DFT results

| Crystal | Symmetry | Functional | Remark | Result |
|---|---|---|---|---|
| YNiSb | F-43m | DFT-r2SCAN | signs depend on the cell's orientation | nonlinear optical coefficient d<sub>14</sub> -198 pm/V |
| Ba5(BO3)3Br | C2221 | DFT-r2SCAN | signs depend on the cell's orientation | nonlinear optical coefficient d<sub>14</sub> 0.73 pm/V |
| SrMg<sub>3</sub>SnN<sub>4</sub> | Cm | DFT-r2SCAN | signs depend on the cell's orientation | nonlinear optical coefficient d<sub>13</sub> -16.8 pm/V; nonlinear optical coefficient d<sub>32</sub> -7.85 pm/V; nonlinear optical coefficient d<sub>11</sub> -4.61 pm/V; nonlinear optical coefficient d<sub>31</sub> -4.44 pm/V; nonlinear optical coefficient d<sub>12</sub> 3.22 pm/V; nonlinear optical coefficient d<sub>33</sub> 0.49 pm/V |
| cubic NaClO<sub>3</sub> | - | DFT-r2SCAN | signs depend on the cell's orientation | nonlinear optical coefficient d<sub>14</sub> -0.31 pm/V |
| Ga<sub>4</sub>GeS<sub>7</sub> | Pc | DFT-r2SCAN | signs depend on the cell's orientation | nonlinear optical coefficient d<sub>33</sub> 7.18 pm/V; nonlinear optical coefficient d<sub>31</sub> -5.47 pm/V; nonlinear optical coefficient d<sub>32</sub> -4.12 pm/V; nonlinear optical coefficient d<sub>11</sub> 1.39 pm/V; nonlinear optical coefficient d<sub>13</sub> 0.54 pm/V; nonlinear optical coefficient d<sub>12</sub> 0.24 pm/V |
| NaAg(NO2)2 | Fdd2 | DFT-r2SCAN | signs depend on the cell's orientation | nonlinear optical coefficient d<sub>32</sub> -8.10 pm/V; nonlinear optical coefficient d<sub>31</sub> -2.45 pm/V; nonlinear optical coefficient d<sub>33</sub> 1.62 pm/V |
| Ag<sub>2</sub>InGaS<sub>4</sub> | I-4 | DFT-r2SCAN | signs depend on the cell's orientation | nonlinear optical coefficient d<sub>14</sub> 15.2 pm/V; nonlinear optical coefficient d<sub>31</sub> -11.9 pm/V |
| CAs<sub>2</sub>O<sub>5</sub> | P1 | DFT-r2SCAN | signs depend on the cell's orientation | nonlinear optical coefficient d<sub>13</sub> -0.93 pm/V; nonlinear optical coefficient d<sub>14</sub> 0.82 pm/V; nonlinear optical coefficient d<sub>33</sub> 0.33 pm/V; nonlinear optical coefficient d<sub>23</sub> 0.05 pm/V |
| LaP2 | Cc | DFT-r2SCAN | signs depend on the cell's orientation | nonlinear optical coefficient d<sub>11</sub> -122 pm/V; nonlinear optical coefficient d<sub>32</sub> -62.0 pm/V; nonlinear optical coefficient d<sub>33</sub> 39.8 pm/V; nonlinear optical coefficient d<sub>12</sub> -28.7 pm/V; nonlinear optical coefficient d<sub>31</sub> -15.6 pm/V; nonlinear optical coefficient d<sub>13</sub> -11.0 pm/V |
| CdS | R3m | DFT-r2SCAN | signs depend on the cell's orientation | nonlinear optical coefficient d<sub>33</sub> 14.0 pm/V; nonlinear optical coefficient d<sub>31</sub> -7.33 pm/V; nonlinear optical coefficient d<sub>22</sub> 4.07 pm/V |
| Ga<sub>3</sub>SiCN<sub>3</sub> | Pm | DFT-r2SCAN | signs depend on the cell's orientation | nonlinear optical coefficient d<sub>11</sub> 4.80 pm/V; nonlinear optical coefficient d<sub>12</sub> -4.43 pm/V; nonlinear optical coefficient d<sub>13</sub> -3.60 pm/V; nonlinear optical coefficient d<sub>32</sub> 2.98 pm/V; nonlinear optical coefficient d<sub>31</sub> -0.22 pm/V; nonlinear optical coefficient d<sub>33</sub> 0.06 pm/V |
| Zn2WMoN4 | P-6m2 | DFT-r2SCAN | signs depend on the cell's orientation | nonlinear optical coefficient d<sub>22</sub> -6.75 pm/V |
| GaSeS | P1 | DFT-r2SCAN | signs depend on the cell's orientation | nonlinear optical coefficient d<sub>11</sub> 61.1 pm/V; nonlinear optical coefficient d<sub>23</sub> 34.8 pm/V; nonlinear optical coefficient d<sub>12</sub> 31.5 pm/V; nonlinear optical coefficient d<sub>31</sub> -31.1 pm/V; nonlinear optical coefficient d<sub>22</sub> 27.7 pm/V; nonlinear optical coefficient d<sub>32</sub> -27.0 pm/V |
| C4H8ClLiO2 | P212121 | DFT-r2SCAN | signs depend on the cell's orientation | nonlinear optical coefficient d<sub>14</sub> 0.03 pm/V |
| AlAs<sub>3</sub>O<sub>9</sub> | Cc | DFT-r2SCAN | signs depend on the cell's orientation | nonlinear optical coefficient d<sub>32</sub> -1.43 pm/V; nonlinear optical coefficient d<sub>11</sub> -1.32 pm/V; nonlinear optical coefficient d<sub>33</sub> 0.62 pm/V; nonlinear optical coefficient d<sub>31</sub> 0.59 pm/V; nonlinear optical coefficient d<sub>13</sub> 0.54 pm/V; nonlinear optical coefficient d<sub>12</sub> 0.04 pm/V |
| Sc<sub>3</sub>AlO<sub>6</sub> | Cmc2<sub>1</sub> | DFT-r2SCAN | signs depend on the cell's orientation | nonlinear optical coefficient d<sub>33</sub> -2.19 pm/V; nonlinear optical coefficient d<sub>31</sub> 1.16 pm/V; nonlinear optical coefficient d<sub>32</sub> 0.43 pm/V |
| KLaGeS<sub>4</sub> | P2<sub>1</sub> | DFT-r2SCAN | signs depend on the cell's orientation | nonlinear optical coefficient d<sub>22</sub> 5.90 pm/V; nonlinear optical coefficient d<sub>16</sub> -2.40 pm/V; nonlinear optical coefficient d<sub>23</sub> -1.54 pm/V; nonlinear optical coefficient d<sub>14</sub> -0.04 pm/V |
| CoAl<sub>3</sub>O<sub>6</sub> | R3 | DFT-r2SCAN | signs depend on the cell's orientation | nonlinear optical coefficient d<sub>33</sub> 9.44 pm/V; nonlinear optical coefficient d<sub>22</sub> -4.03 pm/V; nonlinear optical coefficient d<sub>11</sub> 3.12 pm/V; nonlinear optical coefficient d<sub>31</sub> 0.11 pm/V |
| C6H8BKN4 | Cmc21 | DFT-r2SCAN | signs depend on the cell's orientation | nonlinear optical coefficient d<sub>33</sub> 0.55 pm/V; nonlinear optical coefficient d<sub>32</sub> -0.12 pm/V; nonlinear optical coefficient d<sub>31</sub> 0.00 pm/V |
| La<sub>2</sub>Se<sub>2</sub>S | Cmc2<sub>1</sub> | DFT-r2SCAN | signs depend on the cell's orientation | nonlinear optical coefficient d<sub>33</sub> 22.2 pm/V; nonlinear optical coefficient d<sub>31</sub> -15.6 pm/V; nonlinear optical coefficient d<sub>32</sub> 8.79 pm/V |
| Ba<sub>7</sub>SrTi<sub>8</sub>O<sub>24</sub> | I4mm | DFT-r2SCAN | signs depend on the cell's orientation | nonlinear optical coefficient d<sub>31</sub> -10.9 pm/V; nonlinear optical coefficient d<sub>33</sub> -9.02 pm/V |
| HfZrON<sub>2</sub> | I4mm | DFT-r2SCAN | signs depend on the cell's orientation | nonlinear optical coefficient d<sub>31</sub> 2.78 pm/V; nonlinear optical coefficient d<sub>33</sub> -2.14 pm/V |
| AgGaP<sub>2</sub>S<sub>6</sub> | C2 | DFT-r2SCAN | signs depend on the cell's orientation | nonlinear optical coefficient d<sub>22</sub> -8.82 pm/V; nonlinear optical coefficient d<sub>16</sub> 4.79 pm/V; nonlinear optical coefficient d<sub>23</sub> 0.67 pm/V; nonlinear optical coefficient d<sub>14</sub> -0.24 pm/V |
| CaGa2As2O7 | R32 | DFT-r2SCAN | signs depend on the cell's orientation | nonlinear optical coefficient d<sub>11</sub> 2.40 pm/V |
| W<sub>2</sub>MoTe<sub>6</sub> | P-6m2 | DFT-r2SCAN | signs depend on the cell's orientation | nonlinear optical coefficient d<sub>22</sub> -21.5 pm/V |
| Sr<sub>7</sub>H<sub>12</sub>Br<sub>2</sub> | P-6 | DFT-r2SCAN | signs depend on the cell's orientation | nonlinear optical coefficient d<sub>11</sub> 0.53 pm/V; nonlinear optical coefficient d<sub>22</sub> 0.44 pm/V |
| MgMoTeO<sub>6</sub> | P2<sub>1</sub>2<sub>1</sub>2 | DFT-r2SCAN | signs depend on the cell's orientation | nonlinear optical coefficient d<sub>14</sub> 4.78 pm/V |
| SrAg2SnSe2S2 | C2 | DFT-r2SCAN | signs depend on the cell's orientation | nonlinear optical coefficient d<sub>23</sub> -11.9 pm/V; nonlinear optical coefficient d<sub>22</sub> -9.47 pm/V; nonlinear optical coefficient d<sub>16</sub> 8.32 pm/V; nonlinear optical coefficient d<sub>14</sub> 0.72 pm/V |
| AgGaGeSe<sub>4</sub> | I-4 | DFT-r2SCAN | signs depend on the cell's orientation | nonlinear optical coefficient d<sub>14</sub> 56.3 pm/V; nonlinear optical coefficient d<sub>31</sub> -15.8 pm/V |
| SrZnO<sub>2</sub> | Pna2<sub>1</sub> | DFT-r2SCAN | signs depend on the cell's orientation | nonlinear optical coefficient d<sub>31</sub> -1.85 pm/V; nonlinear optical coefficient d<sub>32</sub> -1.39 pm/V; nonlinear optical coefficient d<sub>33</sub> 0.05 pm/V |
| MgGa<sub>2</sub>TeSe<sub>3</sub> | P1 | DFT-r2SCAN | signs depend on the cell's orientation | nonlinear optical coefficient d<sub>14</sub> 33.8 pm/V; nonlinear optical coefficient d<sub>32</sub> 10.5 pm/V; nonlinear optical coefficient d<sub>11</sub> 8.60 pm/V; nonlinear optical coefficient d<sub>13</sub> 7.15 pm/V; nonlinear optical coefficient d<sub>23</sub> -7.00 pm/V; nonlinear optical coefficient d<sub>31</sub> -6.62 pm/V |
| AuCN | P6mm | DFT-r2SCAN | signs depend on the cell's orientation | nonlinear optical coefficient d<sub>31</sub> 12.8 pm/V; nonlinear optical coefficient d<sub>33</sub> -0.16 pm/V |